Computed values

With r2SCAN-D4/SMD//B3LYP-D4, we obtain for the aqueous SiH2(OH)-Ge(SiH3)3 + HF reaction (Si–Ge cleavage, SiGe cluster model) (associative pathway, 3 additional explicit waters, etchant concentration 1 mol/L) (remark: this method missed its lab check) a reactant-complex free energy at 25 °C, referenced to the free reactants of 16.5 kJ/mol, a Gibbs free energy of the first transition state (Si-F bond formation and 2 H transfers) relative to the separated reactants at 25 °C of 48.0 kJ/mol, a free energy of intermediate 1 (adduct) at 25 °C with respect to the separated reactants of 38.0 kJ/mol, a ΔG of the second intermediate vs. separated reactants (bond broken, new group bound to the center, 25 °C) of 22.6 kJ/mol, a TS3 free energy referenced to the free reactants (H transfer, 25 °C) of 19.9 kJ/mol and a relative Gibbs energy of the post-reaction complex (25 °C, separated reactants as zero) of -65.2 kJ/mol.
Calculations on ZrO2 (Pca2₁) doped with Ge at 9.38% of the cation sublattice (unstressed, one Zr29Ge3O64 special quasi-random structure, single-domain, long axis labelled 1, positive 3 along the polarization relative to the fluorite parent phase) with PBEsol (remark: not checked against measurements) yield a piezoelectric modulus e33 of -1.84 C/m2, a piezoelectric modulus e31 of -2.08 C/m2, a piezoelectric modulus e32 of -2.05 C/m2, a piezoelectric modulus e15 of -0.42 C/m2 and a piezoelectric modulus e24 of 1.33 C/m2.